{"compound": "ordered HfSTe₀.₅Se₀.₅", "space_group": "Cm", "system": "1 + 1 superlattice", "method": "HSE06", "calculated E_g [eV]": 0.3}
{"compound": "NiCoFePd", "space_group": "Pmmm", "method": "r2SCAN", "calculated E_g [eV]": 0.0}
{"compound": "CdZnTeSe", "space_group": "R3m", "method": "HSE06@PBE", "calculated E_g [eV]": 1.5}
{"compound": "BiSbSTe₂", "system": "2D sheet", "method": "PBE+D3(BJ)", "calculated E_g [eV]": 1.2}
{"compound": "Pt2CuAl", "space_group": "P4/mmm", "method": "PBE", "calculated E_g [eV]": 0.0}
{"compound": "Zn₃Hg₂CdSe₆", "space_group": "Cm", "method": "PBE", "remark": "doubtful: the gap is so narrow that the bands may be crossed or inverted", "calculated E_g [eV]": 0.0}
{"compound": "ordered Sr₀.₅Ba₀.₅Hf₀.₅Zr₀.₅O₃", "space_group": "P4mm", "system": "1 + 1 superlattice", "method": "WC", "calculated E_g [eV]": 3.2}
{"compound": "ZrSnSe4", "space_group": "P2/m", "method": "HSE03", "calculated E_g [eV]": 0.0}
{"compound": "TiSe₂", "system": "2D sheet", "method": "PBE+D3(BJ)", "calculated E_g [eV]": 0.5}
{"compound": "Sb₂SSeI₂", "space_group": "Pmn2₁", "method": "LDA", "calculated E_g [eV]": 1.3}